With r²SCAN, we obtain for SnO2 (P42/mnm) with Si on 2.08% of the Sn sites (5.7×10²⁰ cm⁻³) (periodic array of neutral dopants, at the undoped r2SCAN lattice) (remark: not checked against measurements) a direction-averaged linear strain of the lattice at zero stress of -0.267 %, a (c − c₀)/c₀ expected on cell optimisation of -0.342 %, a basal-plane strain upon cell relaxation of -0.229 %, a linear lattice strain per unit dopant concentration of -4.64 Å^3 and a calculated lattice-strain contribution to the doping-induced band gap change of 0.096 eV.
With HSE, we obtain for interstitial H near a-SiO2 on a-InGaZnO4, model 2 (within amorphous SiO2, 5.0 Å off interface 2, attached to 1 O in charge state q = +1, to 1 Si in charge state q = -1) (remark: one site in one model) a total spin magnetization in charge state -1 of 0.00 Bohr magnetons, a nearest-neighbour distance of the H atom (H–Si), q = -1 of 1.457 Å and an IAO charge of the H atom, charge state -1 of -0.18 e.
With RPBE//r2SCAN+rVV10, we obtain for the etch step *MoO2 + *Cl → MoO2Cl(g) (the Mo is an adatom, and takes Cl from the terrace) on Mo(110) + 0.9 Cl nm⁻² (terrace) (A = 1.12 nm² per surface cell) (remark: not checked against measurements) an E_rxn to the adsorbed product state of 0.73 eV and a reaction energy with the product kept adsorbed in its lowest-energy geometry found of 0.41 eV.
Calculations on Cd on In's site in ZnInGaO4 (R3m) with HSE yield a distance between Cd and its nearest neighbor O in the +1 charge state of 2.18 Å, a displacement of Cd from the lattice site in charge state +1 of 0.01 Å, a distance between Cd and its nearest neighbor O in the 0 charge state of 2.20 Å, a displacement of Cd from the lattice site in charge state 0 of 0.01 Å, a distance between Cd and its nearest neighbor O in the -1 charge state of 2.29 Å and a displacement of Cd from the lattice site in charge state -1 of 0.03 Å.
Calculations on the gas-phase dissociation Cu(acac)(N2)⁺ → Cu(acac)⁺ + N2 (acac: acetylacetonato) with ωB97M-V//ωB97X-D3(BJ) (remark: not checked against measurements; the double hybrid and the other functionals disagree) yield a dissociation energy at 0 K of 0.63 eV.
Calculations on Cl substituting for Ni at the (110) twin boundary in MnP-type NiSi (substituting on the most open Ni site, one solute atom per 0.68 nm²) with r²SCAN (remark: not checked against measurements; the solute relaxes over 1 Å off that site) yield a ΔE_seg from a substitutional site in bulk NiSi (negative = attractive) of -1.18 eV.
Calculations on the SiN(CH3)2* + H* → HN(CH3)2* + Si* step on the Si-terminated (112) facet of tetragonal MoSi2 with RPBE//rev-vdW-DF2 (remark: not checked against measurements) yield a ΔE_rxn (species adsorbed separately) of -0.20 eV.
Calculations on the Se adatom on free-standing penta-PdSe2 monolayer with HSE (remark: such values missed their lab check) yield a (+1/0) thermodynamic transition level above the valence band edge of -0.34 eV, a (+1/0) thermodynamic transition level below the conduction band edge of 2.55 eV, an ε(+1/0) − E_vac of -6.31 eV, a (0/-1) thermodynamic transition level above the valence band edge of 2.31 eV, a (0/-1) thermodynamic transition level below the conduction band edge of -0.10 eV and an ε(0/-1) − E_vac of -3.67 eV.
Calculations on anatase-phase TiO2 doped with 1 Ti-site and 1 interstitial Mg per 16-formula-unit cell (most stable configuration found, fully relaxed cell, orthorhombic Pmm2, parent anatase axes with a ≤ b) with LDA (remark: not checked against measurements; includes local shifts around the defects) yield an average Ti polar off-centering along a of 0.000 Å, a mean Ti polar displacement along the b axis of 0.000 Å and a polar displacement parallel to c averaged over titanium sites of 0.004 Å.
With CCSD(T)//ωB97X-D3(BJ), we obtain for the gas-phase ion-pair formation e⁻ + TiMeF2 → TiF2⁺ + CH3⁻ + e⁻ (remark: not checked against measurements) a thermodynamic threshold (T = 0 K) of 10.70 eV.
With RPBE on rescaled rev-vdW-DF2 geometries, we obtain for I_Si in ZrSi2(021) (Si-terminated, top-plane site) (axes c < a < b, I relaxes off the site) (remark: the same calculation in rev-vdW-DF2 missed its lab check on pure metals) an E_f(I_Si) vs. HI(g) − 0.5 H2(g) and solid Si of -1.54 eV and an energy of the impurity at this site relative to the same kind of site 5.6 Å deep (negative means more stable here) of -5.08 eV.
Calculations on Ni migration by the vacancy mechanism in TaSi2 (P6222) (on Si's site, paired with a vacancy of Si) with r²SCAN (remark: not checked against measurements) yield a binding energy of the solute–vacancy pair (positive values mean binding) of -0.14 eV.
With ωB97M-V//r2SCAN+rVV10, we obtain for the etch step *OH + *OH → *O + H2O(g) (H2O forming from OH and a neighbouring OH; once the site has reacted with 2 HBr) on adsorbate-free m-ZrO2(-111) (A = 1.33 nm² per surface cell) (remark: not checked against measurements; a higher saddle may lie on the way; the initial surface may have a lower form; the saddle covers only a later part of the step; the saddle covers only part of the step) a reverse activation energy from the adsorbed products of 0.48 eV.
Calculations on an In atom (with a share of the trapped electrons; neighbours O at 2.12, 2.13, 2.22, 2.28 and 2.52 Å; nearest metal Zn at 2.67 Å; 1.97 Å from the defect) at an O vacancy (charge 0; the missing O was bonded to 2 In and 2 Zn; nearest metals In at 2.0 Å, Zn at 2.0 Å, Zn at 2.1 Å, In at 2.4 Å and Zn at 3.4 Å) in amorphous InZnO_x (In/Zn = 1/2) with r²SCAN (remark: such values missed their lab check, which had only other elements; a learned potential made the glass; it may ionize in a larger cell) yield a nuclear quadrupole interaction constant C_Q(¹¹⁵In) of 189 MHz and an electric-field-gradient (EFG) asymmetry η of 0.33.
Calculations on a single vacancy (V_W) in bcc tungsten with GGA-PBEsol (remark: this method missed its lab check) yield a defect relaxation volume of -5.7 Å^3, a slope of the defect formation energy versus biaxial strain in the (110) plane (tensile positive) of 135 meV/% and a ∂E_form/∂ε for [100] uniaxial loading with free lateral relaxation, tensile strain positive of 52 meV/%.
Calculations on Cu self-diffusion along the coincidence interface of Cu(111) with Al-terminated α-Al2O3(0001) (near-coincidence 13:4 cell, rotated through 13.9°, Al2O3 layer under -4.2% and -4.2% in-plane strain) with RPBE (remark: the same calculation in r2SCAN missed its lab check; an idealized interface; metastable, as the host can rebuild around the defect; the cell's two interfaces act on each other across the thin layer) yield a Q = E_f + E_m along [-101] (E_f = 0 if no defect must form) of 0.90 eV, a Q = E_f + E_m along [1-21] (E_f = 0 if no defect must form) of 0.90 eV and an activation energy in the easiest direction minus the bulk value of -0.79 eV.
Calculations on an In atom (with a share of the trapped electrons; neighbours O at 2.06, 2.21, 2.29 and 2.31 Å; nearest metal Zn at 2.61 Å; 2.68 Å from the defect) at interstitial H (charge -1; as a hydroxyl; nearest metals Zn at 2.4 Å, Zn at 2.6 Å, Zn at 2.6 Å, Ga at 2.7 Å and In at 2.7 Å) in amorphous In-Ga-Zn oxide (In:Ga:Zn = 1:1:4) with HSE06 on r2SCAN geometries (remark: such values missed their lab check, which had only other elements; a learned potential made the glass; the structure isn't a minimum in HSE06; it may ionize in a larger cell; metals trap two of the electrons, and in HSE06 such forms are almost never as stable as charge +1) yield a nuclear quadrupole interaction constant C_Q(¹¹⁵In) of -383 MHz and an electric-field-gradient (EFG) asymmetry η of 0.38.
Calculations on the reaction [C5HF6O2]* + HfCl4 → Cl* + [C5HF6O2]HfCl3 at a full inhibitor layer of hexafluoroacetylacetone (enol) (bound by Hhfac + NH2* → C5HO2F6* + NH3; 1.7 per nm²) on amorphous Si3N4, surface groups: 4.3 NH2/nm² + 4.3 NH/nm² (surface cell area 1.16 nm², p = 10 Pa) with transition-state theory on HSE06-D3(BJ)//r2SCAN+rVV10 (remark: not checked against measurements; its edge-sharing tetrahedra may be unusually reactive; one patch of a glass that a learned potential made; the slab has a lower form; with estimated vibrations) yield a lg(k/s⁻¹) for the reaction starting from the adsorbed state, 250 °C of -5.1.
Calculations on tetragonal (P42/nmc) Hf0.5Zr0.5O2 with Ga on 6.25% of the cation sites and compensating vacancies on 1.56% of the O sites (clamped to the polar phase's (001) plane at -3% biaxial strain, in its own lowest orientation, one quasi-random Hf15Zr15Ga2O63 cell) with r2SCAN+rVV10 (remark: this method missed its lab check) yield a total energy difference with respect to the Pca2_1 ferroelectric film of -20.8 meV per formula unit.
Calculations on the reaction Si-CH3 + HCl → Si-Cl + CH4 of one molecule with one Si-CH3 bond in organosilicate glass (SiCOH) with one methyl group to each Si (modelled as Si22C22O33H66) (at one 1.85 Å bond picked for a low product, with the attacked Si bonded to 2 O and 2 C, and the leaving C to 3 H and 1 Si at angles of 110°, 111° and 112° to the bond) with r2SCAN+rVV10 (remark: this method missed its lab check on reaction energies; the glass is a bond-switching model) yield an E(reacted glass) + E(gas-phase by-product) − E(pristine glass) − E(gas-phase reactant) of -1.25 eV.
With r2SCAN+rVV10, we obtain for the etch step (*O)SiF3 + FNO(g) → *ONO + SiF4(g) (FNO breaking the last Si-O back bond; once the site has reacted with 2 HF) on α-cristobalite SiO2(101) with 4.9 F per nm² (1.63 nm² cell) an E_HOMO (slab, before reaction, vs. vacuum) of -9.17 eV, an E_LUMO (slab, before reaction, vs. vacuum) of -2.26 eV, a top of the slab's occupied states relative to vacuum at the end of the step, with any evolved gas removed of -8.68 eV and a vacuum-aligned lowest unoccupied level of the product slab, free of gaseous products of -5.28 eV.
With r²SCAN, we obtain for interstitial O in amorphous In-Ga oxide (In:Ga = 1:5) (at a site where it rests at charge 0 as a peroxide ion, with O bonded to Ga at 1.91 Å, Ga at 2.04 Å, and O bonded to Ga at 2.08 Å, Ga at 2.21 Å, Fermi level at the conduction band minimum, against ½O2) (remark: a learned potential made the glass; not checked against measurements, and a related check on crystals missed; one site in one model; includes a lasting rearrangement of the glass) an energy of formation for charge state 0 of 0.46 eV and an energy of formation for charge state -2 of -1.52 eV.
Calculations on the O–P complex (O_i–P_Si) in 4H-silicon carbide (4H polytype, charge 0, spin 1/2, on the hexagonal site of Si, about Cs symmetry, nucleus: P with 1 O at 1.59 Å and 3 C at 1.81 to 1.83 Å, part of the defect and with the most spin) with PBEsol on HSE06 geometries (remark: this charge is never the stable one) yield an atomic spin population (Voronoi partitioning) of 0.256 electrons.
Calculations on one Cl atom replacing one O atom in amorphous In-Ga-Zn oxide (In:Ga:Zn atomic ratio 2:2:1) (site: O, original coordination: 4 In (2.21, 2.23, 2.29, 2.44 Å)) with HISS (remark: a learned potential made the glass; not checked against measurements; one site in one model) yield a (+1/-1) thermodynamic transition level below the conduction band edge of -0.35 eV.